Relaxed structures from a DFT study of an adlayer of EtCp on Al-terminated Ni2Al3(10-11)

They can include metastable forms and reference structures, such as a clean host or a free molecule. Learned potentials proposed many of the starting structures, and made any amorphous part.

A slab (Al96C56H72Ni48), relaxed in rev-vdW-DF2 with the first 80 atoms held:
272
Lattice="14.4624 0 0 -5.5086 13.3723 0 0 0 30" pbc="T T F"
Al 3.022 0.398 6
Al 11.372 2.069 6
Al 5.26 3.741 6
Al -0.852 5.412 6
Al 7.498 7.084 6
Al 1.386 8.755 6
Al 9.737 10.427 6
Al 3.625 12.099 6
Al 5.679 1.039 6.107
Al 8.526 1.554 6.054
Al -0.432 2.711 6.107
Al 2.414 3.226 6.054
Al 7.918 4.382 6.107
Al 10.764 4.897 6.054
Al 1.806 6.054 6.107
Al 4.652 6.569 6.054
Al 10.156 7.725 6.107
Al -1.46 8.24 6.054
Al 4.044 9.397 6.107
Al 6.891 9.912 6.054
Al -2.068 11.068 6.107
Al 0.779 11.583 6.054
Al 6.283 12.74 6.107
Al -5.333 13.255 6.054
Ni 1.365 1.507 7.418
Ni 9.716 3.178 7.418
Ni 3.604 4.85 7.418
Ni -2.508 6.521 7.418
Ni 5.842 8.193 7.418
Ni -0.27 9.864 7.418
Ni 8.081 11.536 7.418
Ni 1.969 13.207 7.418
Ni 10.133 0.478 7.528
Ni 4.022 2.149 7.528
Ni 12.372 3.821 7.528
Ni 6.26 5.492 7.528
Ni 0.148 7.164 7.528
Ni 8.498 8.835 7.528
Ni 2.386 10.507 7.528
Ni -3.725 12.178 7.528
Al 5.819 0.945 8.839
Al -0.292 2.617 8.839
Al 8.058 4.288 8.839
Al 1.946 5.96 8.839
Al 10.296 7.631 8.839
Al 4.184 9.303 8.839
Al -1.928 10.974 8.839
Al 6.423 12.646 8.839
Al 2.973 0.43 8.892
Al 8.477 1.587 8.946
Al 11.324 2.102 8.892
Al 2.365 3.258 8.946
Al 5.212 3.773 8.892
Al 10.716 4.929 8.946
Al -0.9 5.445 8.892
Al 4.604 6.601 8.946
Al 7.45 7.116 8.892
Al -1.508 8.273 8.946
Al 1.338 8.788 8.892
Al 6.843 9.944 8.946
Al 9.689 10.459 8.892
Al 0.73 11.616 8.946
Al 3.577 12.131 8.892
Al -5.381 13.287 8.946
Ni 10.275 0.383 10.257
Ni 4.163 2.054 10.257
Ni 12.514 3.726 10.257
Ni 6.402 5.397 10.257
Ni 0.29 7.069 10.257
Ni 8.64 8.74 10.257
Ni 2.529 10.412 10.257
Ni -3.583 12.083 10.257
Ni 12.932 1.025 10.366
Ni 6.82 2.696 10.366
Ni 0.708 4.368 10.366
Ni 9.058 6.04 10.366
Ni 2.946 7.711 10.366
Ni -3.166 9.383 10.366
Ni 5.185 11.054 10.366
Ni -0.927 12.726 10.366
Al 10.838 4.856 11.614
Al 4.733 6.496 11.632
Al -1.389 8.186 11.619
Al 6.955 9.871 11.597
Al 0.856 11.527 11.633
Al 5.816 0.952 11.736
Al 8.618 1.501 11.667
Al 11.255 2.147 11.702
Al -0.329 2.65 11.745
Al 2.47 3.163 11.669
Al 5.156 3.771 11.748
Al 7.394 7.159 11.682
Al 4.126 9.334 11.748
Al 9.616 10.497 11.695
Al 6.356 12.671 11.741
Al -5.221 13.229 11.677
Al 2.95 0.48 11.839
Al 7.987 4.347 11.772
Al -0.948 5.488 11.802
Al 1.905 5.984 11.757
Al 10.236 7.683 11.755
Al 1.294 8.789 11.801
Al -1.988 11.001 11.761
Al 3.56 12.155 11.801
Ni 13.037 0.913 13.137
Ni 5.794 8.238 13.144
Ni 1.257 1.559 13.239
Ni 7.022 2.602 13.244
Ni 9.623 3.26 13.165
Ni 3.59 4.865 13.192
Ni 9.247 5.94 13.162
Ni -2.624 6.579 13.197
Ni 3.142 7.601 13.164
Ni -3 9.268 13.204
Ni -0.337 9.886 13.189
Ni 5.366 10.865 13.196
Ni 8.03 11.619 13.194
Ni -0.819 12.61 13.173
Ni 0.817 4.313 13.277
Ni 1.984 13.253 13.255
Al 11.325 2.08 14.332
Al 7.456 6.971 14.298
Al -1.256 8.078 14.336
Al 7.338 9.655 14.262
Al 9.904 10.68 14.31
Al 2.558 3.125 14.44
Al 11.057 4.723 14.351
Al 4.867 6.459 14.423
Al 0.94 11.453 14.361
Al 5.75 0.937 14.475
Al 5.448 3.9 14.476
Al 1.536 8.875 14.537
Al 6.343 12.598 14.514
Al 8.714 1.452 14.554
Al -0.477 2.641 14.607
Al -0.864 5.441 14.628
Al 2.03 5.977 14.572
Al 10.137 7.731 14.647
Al 3.524 11.819 14.555
Al -5.299 13.244 14.621
Al 2.909 0.306 14.686
Al 4.25 9.21 14.72
Al -1.889 10.941 14.709
Al 8.195 4.356 14.775
C 10.416 1.195 16.017
C -0.496 7.287 16.082
C 0.954 7.803 16.2
C 5.403 13.123 16.203
C 3.2 2.748 16.322
C 5.082 1.247 16.367
C 3.54 1.241 16.527
H 11.07 1.947 16.519
H 8.959 5.916 16.463
C 1.718 6.503 16.533
H -1.222 8 16.547
H 10.672 9.065 16.516
C 4.114 12.364 16.527
H 0.691 2.659 16.629
C 4.454 3.485 16.636
H -1.309 12.226 16.588
H 1.121 0.157 16.684
C 9.037 1.243 16.668
C -0.17 1.984 16.678
C 5.512 2.607 16.695
C 10.1 8.129 16.702
H 5.41 9.809 16.708
C 0.091 0.53 16.753
C 8.738 4.888 16.796
C -0.531 5.967 16.835
C 4.652 9.004 16.802
H 7.995 9.014 16.802
C -1.62 11.184 16.764
H 5.588 0.458 16.938
H 4.495 4.535 16.941
H 6.528 2.886 16.973
H 2.375 3.068 16.974
H 2.705 6.628 16.998
H 8.641 2.145 17.136
H 6.178 7.338 17.08
H 1.032 8.471 17.076
H 4.238 11.434 17.08
H 6.076 13.08 17.072
C 3.204 13.328 17.087
H 10.87 4.197 17.171
C 0.766 5.665 17.235
H 0.426 10.323 17.229
H -1.423 5.586 17.336
C 8.773 8.427 17.288
H -3.789 11.532 17.32
C 5.221 7.766 17.378
C 9.832 4.225 17.513
H 6.624 5.213 17.492
H 2.822 10.137 17.545
C -0.626 10.397 17.502
H 8.657 11.283 17.513
C -2.849 11.042 17.558
H 1.454 12.223 17.65
C 13.278 2.239 17.659
C 7.596 4.774 17.7
H -2.648 7.065 17.742
C 3.52 9.314 17.688
C 10.774 7.374 17.769
C 8.195 13.363 17.757
H 12.839 3.217 17.863
C 3.179 0.861 17.989
H 2.094 0.989 18.139
C 2.126 12.999 18.064
H 7.078 11.6 18.228
C 8.13 11.942 18.221
H -2.125 13.17 18.177
H 7.023 0.52 18.26
C 12.928 1.048 18.289
H 0.614 3.807 18.34
H 2.226 4.552 18.325
C 1.148 4.767 18.371
C 4.486 7.389 18.487
C 8.691 7.877 18.54
C -1.223 9.791 18.583
C -2.611 10.203 18.612
C 9.358 3.682 18.687
C 3.42 8.35 18.654
C 7.953 4.023 18.792
C 9.949 7.241 18.861
H 12.154 0.929 19.047
H 4.97 1.555 19.081
C 3.874 1.66 19.107
H 3.643 2.736 19.068
H 5.595 5.664 19.114
H 7.814 7.91 19.186
H 0.44 8.636 19.245
H 10.133 1.782 19.256
H -3.35 9.855 19.334
H 3.316 11.596 19.273
C 4.739 6.265 19.448
H 2.648 8.299 19.422
C 2.697 12.495 19.403
H 3.867 5.584 19.473
H 7.29 3.727 19.608
H -1.132 7.911 19.592
C -0.584 8.871 19.577
C 8.71 11.761 19.633
C 10.119 2.817 19.652
H 11.175 3.139 19.677
C 0.835 5.432 19.725
H -4.703 12.086 19.671
H -0.245 5.604 19.839
H 1.344 6.401 19.822
H 8.664 10.702 19.927
H 3.315 13.272 19.877
H 10.592 5.563 20.013
H 3.532 1.281 20.083
H 1.873 12.248 20.089
C 10.317 6.618 20.18
H 8.143 12.352 20.368
H 1.17 4.781 20.547
H 11.23 7.111 20.564
H 8.318 6.156 20.914
C 5.007 6.766 20.875
H 5.888 7.425 20.896
C -0.55 9.447 20.998
H 0.029 10.383 21.024
H 8.539 2.37 21.094
C 9.558 2.785 21.075
C 9.22 6.694 21.242
H 4.153 7.339 21.266
H 8.935 7.737 21.449
H -1.565 9.675 21.357
H 9.515 3.793 21.513
H 5.192 5.924 21.558
H 10.183 2.157 21.726
H -0.092 8.739 21.705
H 9.557 6.247 22.189

A slab (Al96C56H72Ni48), relaxed in rev-vdW-DF2 with the first 80 atoms held:
272
Lattice="14.4624 0 0 -5.5086 13.3723 0 0 0 30" pbc="T T F"
Al 3.022 0.398 6
Al 11.372 2.069 6
Al 5.26 3.741 6
Al -0.852 5.412 6
Al 7.498 7.084 6
Al 1.386 8.755 6
Al 9.737 10.427 6
Al 3.625 12.099 6
Al 5.679 1.039 6.107
Al 8.526 1.554 6.054
Al -0.432 2.711 6.107
Al 2.414 3.226 6.054
Al 7.918 4.382 6.107
Al 10.764 4.897 6.054
Al 1.806 6.054 6.107
Al 4.652 6.569 6.054
Al 10.156 7.725 6.107
Al -1.46 8.24 6.054
Al 4.044 9.397 6.107
Al 6.891 9.912 6.054
Al -2.068 11.068 6.107
Al 0.779 11.583 6.054
Al 6.283 12.74 6.107
Al -5.333 13.255 6.054
Ni 1.365 1.507 7.418
Ni 9.716 3.178 7.418
Ni 3.604 4.85 7.418
Ni -2.508 6.521 7.418
Ni 5.842 8.193 7.418
Ni -0.27 9.864 7.418
Ni 8.081 11.536 7.418
Ni 1.969 13.207 7.418
Ni 10.133 0.478 7.528
Ni 4.022 2.149 7.528
Ni 12.372 3.821 7.528
Ni 6.26 5.492 7.528
Ni 0.148 7.164 7.528
Ni 8.498 8.835 7.528
Ni 2.386 10.507 7.528
Ni -3.725 12.178 7.528
Al 5.819 0.945 8.839
Al -0.292 2.617 8.839
Al 8.058 4.288 8.839
Al 1.946 5.96 8.839
Al 10.296 7.631 8.839
Al 4.184 9.303 8.839
Al -1.928 10.974 8.839
Al 6.423 12.646 8.839
Al 2.973 0.43 8.892
Al 8.477 1.587 8.946
Al 11.324 2.102 8.892
Al 2.365 3.258 8.946
Al 5.212 3.773 8.892
Al 10.716 4.929 8.946
Al -0.9 5.445 8.892
Al 4.604 6.601 8.946
Al 7.45 7.116 8.892
Al -1.508 8.273 8.946
Al 1.338 8.788 8.892
Al 6.843 9.944 8.946
Al 9.689 10.459 8.892
Al 0.73 11.616 8.946
Al 3.577 12.131 8.892
Al -5.381 13.287 8.946
Ni 10.275 0.383 10.257
Ni 4.163 2.054 10.257
Ni 12.514 3.726 10.257
Ni 6.402 5.397 10.257
Ni 0.29 7.069 10.257
Ni 8.64 8.74 10.257
Ni 2.529 10.412 10.257
Ni -3.583 12.083 10.257
Ni 12.932 1.025 10.366
Ni 6.82 2.696 10.366
Ni 0.708 4.368 10.366
Ni 9.058 6.04 10.366
Ni 2.946 7.711 10.366
Ni -3.166 9.383 10.366
Ni 5.185 11.054 10.366
Ni -0.927 12.726 10.366
Al 8.595 1.511 11.643
Al 2.484 3.182 11.643
Al 10.834 4.854 11.643
Al 4.722 6.525 11.643
Al -1.39 8.197 11.643
Al 6.961 9.868 11.643
Al 0.849 11.54 11.643
Al -5.263 13.211 11.643
Al 2.91 0.473 11.713
Al 11.261 2.144 11.712
Al 5.149 3.816 11.713
Al -0.963 5.487 11.712
Al 7.387 7.159 11.713
Al 1.275 8.831 11.712
Al 9.626 10.502 11.713
Al 3.514 12.174 11.713
Al 5.74 0.995 11.784
Al -0.372 2.667 11.784
Al 7.979 4.338 11.784
Al 1.867 6.01 11.784
Al 10.217 7.681 11.784
Al 4.105 9.353 11.784
Al -2.007 11.024 11.784
Al 6.344 12.696 11.784
Ni 13.118 0.887 13.236
Ni 1.283 1.57 13.201
Ni 7.006 2.559 13.236
Ni 9.633 3.242 13.201
Ni 0.893 4.23 13.236
Ni 3.521 4.913 13.201
Ni 9.244 5.902 13.236
Ni -2.591 6.585 13.201
Ni 3.132 7.573 13.236
Ni 5.76 8.256 13.201
Ni -2.98 9.245 13.236
Ni -0.352 9.928 13.201
Ni 5.37 10.916 13.236
Ni 7.998 11.6 13.201
Ni -0.742 12.588 13.236
Ni 1.886 13.271 13.201
Al 3.033 0.383 14.362
Al 8.818 1.369 14.423
Al 11.383 2.055 14.362
Al 2.706 3.041 14.423
Al 5.271 3.726 14.362
Al 11.056 4.712 14.423
Al -0.841 5.397 14.362
Al 4.944 6.383 14.423
Al 7.51 7.069 14.362
Al -1.168 8.055 14.423
Al 1.398 8.741 14.362
Al 7.182 9.727 14.423
Al 9.748 10.412 14.362
Al 1.071 11.398 14.423
Al 3.636 12.083 14.362
Al -5.041 13.07 14.423
Al 5.742 0.95 14.69
Al -0.37 2.621 14.689
Al 7.98 4.293 14.69
Al 1.868 5.965 14.689
Al 10.219 7.636 14.69
Al 4.107 9.308 14.689
Al -2.005 10.979 14.69
Al 6.345 12.651 14.689
H 12.693 0.288 16.676
C 5.991 1.024 16.72
H 6.581 1.96 16.677
C -0.121 2.695 16.72
H 0.47 3.63 16.676
C 8.229 4.368 16.72
H 8.818 5.305 16.677
C 2.117 6.039 16.72
H 2.708 6.974 16.676
C 10.468 7.71 16.72
H -3.405 8.646 16.677
C 4.356 9.381 16.72
H 4.947 10.317 16.676
C -1.756 11.055 16.72
H -1.167 11.991 16.676
C 6.594 12.725 16.72
H 1.625 1.287 17.125
H 9.978 2.963 17.124
H 3.863 4.63 17.125
H -2.247 6.303 17.124
H 6.102 7.973 17.126
H -0.008 9.649 17.124
H 8.34 11.317 17.126
H 2.23 12.99 17.124
H 10.109 0.252 17.337
H 3.997 1.921 17.341
H 12.349 3.594 17.339
H 6.235 5.263 17.34
H 0.124 6.937 17.338
H 8.475 8.607 17.341
H 2.363 10.281 17.338
H -3.75 11.95 17.34
C 0.611 1.6 17.384
C 8.964 3.275 17.383
C 2.85 4.944 17.384
C 11.202 6.616 17.384
C 5.088 8.287 17.384
C -1.022 9.961 17.383
C 7.326 11.631 17.384
C 1.216 13.303 17.384
C 4.765 1.169 17.524
C 13.115 2.841 17.522
C 7.003 4.512 17.523
C 0.891 6.184 17.522
C 9.242 7.855 17.524
C 3.13 9.528 17.522
C -2.982 11.198 17.523
C 5.368 12.871 17.521
C 4.781 0.248 18.54
C -0.102 1.158 18.477
C 13.13 1.921 18.539
C 8.251 2.83 18.476
C 7.019 3.591 18.539
C 2.136 4.501 18.477
C 0.906 5.264 18.539
C 10.49 6.172 18.477
C 9.259 6.934 18.54
C 4.374 7.844 18.477
C 3.144 8.607 18.539
C -1.734 9.516 18.476
C -2.966 10.277 18.539
C 6.612 11.188 18.477
C 5.382 11.951 18.538
C 0.504 12.859 18.477
H 3.991 0.098 19.277
H 8.142 0.87 19.326
H 9.76 1.571 19.302
H 12.338 1.771 19.275
H 2.024 2.542 19.328
H 3.643 3.242 19.306
H 6.229 3.439 19.276
H 10.379 4.213 19.328
H 11.998 4.912 19.302
H 0.114 5.114 19.275
H 4.262 5.885 19.328
H 5.881 6.585 19.306
H 8.468 6.783 19.277
H -1.844 7.556 19.326
H -0.226 8.257 19.302
H 2.353 8.457 19.275
H 6.5 9.229 19.328
H 8.119 9.929 19.307
H -3.757 10.125 19.275
H 0.392 10.9 19.328
H 2.011 11.598 19.302
H 4.59 11.801 19.274
H 8.739 12.571 19.328
H -4.104 13.271 19.305
C 0.343 0.138 19.483
C 8.698 1.81 19.481
C 2.581 3.482 19.483
C 10.937 5.152 19.482
C 4.819 6.824 19.483
C -1.287 8.496 19.481
C 7.057 10.169 19.484
C 0.95 11.839 19.483
C 0.148 0.596 20.934
C 8.504 2.266 20.933
C 2.385 3.938 20.934
C 10.745 5.609 20.934
C 4.623 7.281 20.934
C -1.482 8.952 20.933
C 6.86 10.626 20.934
C 0.759 12.296 20.934
H 0.683 1.535 21.134
H 9.039 3.206 21.133
H 2.92 4.878 21.135
H 11.281 6.548 21.133
H 5.158 8.221 21.134
H -0.947 9.892 21.133
H 7.395 11.566 21.135
H 1.296 13.235 21.133
H 13.546 0.764 21.16
H 7.441 2.433 21.16
H 1.321 4.107 21.16
H 9.681 5.777 21.162
H 3.56 7.449 21.16
H -2.545 9.119 21.16
H 5.796 10.794 21.159
H -0.304 12.466 21.163
H 8.879 1.505 21.633
H 2.758 3.178 21.636
H 11.119 4.847 21.634
H 4.997 6.521 21.636
H -1.107 8.191 21.633
H 7.233 9.865 21.636
H 1.133 11.534 21.634
H -4.987 13.207 21.636

A slab (Al96C56H72Ni48), relaxed in rev-vdW-DF2 with the first 80 atoms held:
272
Lattice="14.4624 0 0 -5.5086 13.3723 0 0 0 30" pbc="T T F"
Al 3.022 0.398 6
Al 11.372 2.069 6
Al 5.26 3.741 6
Al -0.852 5.412 6
Al 7.498 7.084 6
Al 1.386 8.755 6
Al 9.737 10.427 6
Al 3.625 12.099 6
Al 5.679 1.039 6.107
Al 8.526 1.554 6.054
Al -0.432 2.711 6.107
Al 2.414 3.226 6.054
Al 7.918 4.382 6.107
Al 10.764 4.897 6.054
Al 1.806 6.054 6.107
Al 4.652 6.569 6.054
Al 10.156 7.725 6.107
Al -1.46 8.24 6.054
Al 4.044 9.397 6.107
Al 6.891 9.912 6.054
Al -2.068 11.068 6.107
Al 0.779 11.583 6.054
Al 6.283 12.74 6.107
Al -5.333 13.255 6.054
Ni 1.365 1.507 7.418
Ni 9.716 3.178 7.418
Ni 3.604 4.85 7.418
Ni -2.508 6.521 7.418
Ni 5.842 8.193 7.418
Ni -0.27 9.864 7.418
Ni 8.081 11.536 7.418
Ni 1.969 13.207 7.418
Ni 10.133 0.478 7.528
Ni 4.022 2.149 7.528
Ni 12.372 3.821 7.528
Ni 6.26 5.492 7.528
Ni 0.148 7.164 7.528
Ni 8.498 8.835 7.528
Ni 2.386 10.507 7.528
Ni -3.725 12.178 7.528
Al 5.819 0.945 8.839
Al -0.292 2.617 8.839
Al 8.058 4.288 8.839
Al 1.946 5.96 8.839
Al 10.296 7.631 8.839
Al 4.184 9.303 8.839
Al -1.928 10.974 8.839
Al 6.423 12.646 8.839
Al 2.973 0.43 8.892
Al 8.477 1.587 8.946
Al 11.324 2.102 8.892
Al 2.365 3.258 8.946
Al 5.212 3.773 8.892
Al 10.716 4.929 8.946
Al -0.9 5.445 8.892
Al 4.604 6.601 8.946
Al 7.45 7.116 8.892
Al -1.508 8.273 8.946
Al 1.338 8.788 8.892
Al 6.843 9.944 8.946
Al 9.689 10.459 8.892
Al 0.73 11.616 8.946
Al 3.577 12.131 8.892
Al -5.381 13.287 8.946
Ni 10.275 0.383 10.257
Ni 4.163 2.054 10.257
Ni 12.514 3.726 10.257
Ni 6.402 5.397 10.257
Ni 0.29 7.069 10.257
Ni 8.64 8.74 10.257
Ni 2.529 10.412 10.257
Ni -3.583 12.083 10.257
Ni 12.932 1.025 10.366
Ni 6.82 2.696 10.366
Ni 0.708 4.368 10.366
Ni 9.058 6.04 10.366
Ni 2.946 7.711 10.366
Ni -3.166 9.383 10.366
Ni 5.185 11.054 10.366
Ni -0.927 12.726 10.366
Al 10.829 4.84 11.618
Al 6.952 9.866 11.594
Al 0.865 11.532 11.64
Al 5.815 0.95 11.739
Al 8.622 1.507 11.68
Al -0.301 2.633 11.707
Al 2.479 3.164 11.686
Al 1.921 5.997 11.729
Al 4.746 6.497 11.651
Al 7.393 7.163 11.685
Al 10.253 7.671 11.747
Al -1.381 8.167 11.673
Al 1.279 8.811 11.725
Al 4.13 9.331 11.735
Al 9.608 10.483 11.684
Al 6.393 12.652 11.689
Al -5.207 13.211 11.693
Al 11.281 2.127 11.798
Al 5.146 3.781 11.771
Al 7.996 4.333 11.774
Al -0.962 5.478 11.795
Al -1.983 10.998 11.761
Al 3.565 12.161 11.804
Al 2.966 0.473 11.859
Ni 13.049 0.912 13.118
Ni 9.212 5.956 13.137
Ni 3.156 7.609 13.139
Ni 6.963 2.618 13.222
Ni 9.62 3.224 13.21
Ni 0.842 4.358 13.208
Ni -2.609 6.599 13.226
Ni 5.786 8.246 13.161
Ni -3.008 9.282 13.186
Ni -0.339 9.875 13.192
Ni 5.353 10.864 13.172
Ni 8.042 11.638 13.179
Ni -0.797 12.587 13.181
Ni 1.262 1.511 13.276
Ni 3.541 4.909 13.254
Ni 1.98 13.24 13.281
Al 7.366 9.676 14.242
Al 10.936 4.791 14.343
Al 7.425 6.966 14.3
Al 9.969 10.781 14.257
Al -0.446 2.693 14.424
Al 1.484 8.789 14.361
Al 0.991 11.408 14.375
Al 6.292 12.65 14.385
Al 5.709 0.938 14.476
Al 11.418 2.176 14.54
Al 2.485 3.145 14.467
Al 5.427 3.933 14.501
Al 4.813 6.505 14.502
Al -1.389 8.163 14.537
Al 8.602 1.514 14.571
Al -0.974 5.278 14.574
Al 1.861 6.11 14.564
Al 10.104 7.757 14.627
Al 3.603 11.925 14.601
Al 2.858 0.253 14.695
Al 4.189 9.271 14.681
Al -1.852 10.95 14.747
Al 8.179 4.365 14.797
Al -5.42 13.283 14.781
C 0.956 7.609 16.049
C 10.726 1.283 16.243
C 5.505 13.143 16.151
C 3.107 2.709 16.323
C -0.572 7.527 16.254
C 5.022 1.251 16.361
C 3.478 1.211 16.502
C 9.219 1.325 16.549
H 8.931 5.916 16.505
C -0.772 6.03 16.536
H 10.405 9.182 16.483
H 1.411 8.489 16.556
H -1.376 12.204 16.606
C 5.42 2.625 16.705
C 4.333 3.467 16.664
C 1.53 6.353 16.695
C 9.966 8.179 16.677
H 5.431 9.718 16.673
C 4.274 12.44 16.673
C 8.798 4.865 16.809
H 7.751 8.741 16.75
C 4.634 8.953 16.753
C -1.5 11.122 16.797
H 6.379 12.854 16.757
H 5.529 0.471 16.944
H 2.233 2.988 16.928
H 4.348 4.523 16.944
H 6.069 7.188 16.939
H -4.424 13.095 16.867
C 8.934 13.058 16.867
H 6.429 2.923 16.997
H -1.704 5.73 17.029
H 8.665 10.795 17.005
C 8.858 0.044 17.073
H 11.292 1.738 17.079
H 8.81 2.206 17.052
H 10.985 4.255 17.053
C 0.464 5.552 17.099
H 2.522 6.321 17.146
H -0.864 8.144 17.124
C 5.118 7.636 17.229
C 8.598 8.261 17.239
H 0.691 10.603 17.177
H 4.363 11.494 17.204
C 8.418 11.782 17.394
H 0.188 3.492 17.492
C 9.966 4.248 17.451
C -0.343 10.576 17.528
H -3.662 11.168 17.516
H 1.482 12.466 17.521
H 6.719 5.068 17.643
H 2.903 10.16 17.593
H -0.417 1.766 17.7
H -2.653 7.405 17.741
C 10.731 7.529 17.75
C 3.529 9.271 17.66
C -2.639 10.845 17.689
C 13.86 0.696 17.766
C 7.715 4.653 17.769
C 3.069 0.806 17.942
C 0.542 4.392 18.029
C 2.186 13.186 17.976
H 7.149 0.759 18.114
H 1.985 0.969 18.054
H -2.279 13.105 18.119
H 1.585 4.207 18.326
C 4.353 7.233 18.315
C 8.583 7.695 18.485
C 7.595 12.014 18.47
C 9.587 3.638 18.627
C 3.357 8.241 18.55
C 13.074 0.074 18.7
C -0.762 10.011 18.709
H 6.723 10.073 18.718
C 8.171 3.894 18.817
H 5.234 5.326 18.802
C 9.918 7.255 18.823
C -2.199 10.169 18.791
H -1.38 4.738 19.029
H 4.85 1.43 19.086
C 3.756 1.562 19.092
H 3.551 2.644 19.072
H 7.704 7.597 19.123
H 10.3 1.708 19.171
C 4.517 6.045 19.218
H 11.502 2.981 19.303
C -0.32 4.593 19.285
H 3.552 5.507 19.304
H 2.575 8.162 19.304
C 6.871 10.996 19.301
H 3.142 11.695 19.28
C 2.604 12.651 19.357
H 12.49 0.565 19.481
C 10.438 2.759 19.495
H 0.036 8.235 19.605
H 1.143 9.613 19.559
H -2.829 9.807 19.604
H 5.863 11.374 19.556
H 7.574 3.543 19.661
C 0.093 9.335 19.739
H 0.013 5.478 19.849
H -0.242 3.715 19.943
H 3.261 13.368 19.871
H 10.688 5.625 19.958
H 1.711 12.492 19.979
H 3.383 1.17 20.052
C 10.36 6.665 20.133
H 8.611 10.227 20.355
H 11.259 7.209 20.481
C 4.977 6.453 20.627
H 5.953 6.959 20.585
C 7.627 10.657 20.594
H 8.426 6.065 20.935
C 10.149 2.844 20.996
H 4.262 7.147 21.093
H 9.11 2.56 21.221
C 9.293 6.677 21.227
C -0.285 9.681 21.182
H 7.067 9.927 21.2
H 7.79 11.557 21.205
H 5.074 5.572 21.277
H -0.235 10.768 21.349
H 10.306 3.861 21.382
H 8.936 7.699 21.427
H -1.309 9.357 21.419
H 10.806 2.162 21.558
H 0.394 9.193 21.896
H 9.689 6.27 22.169
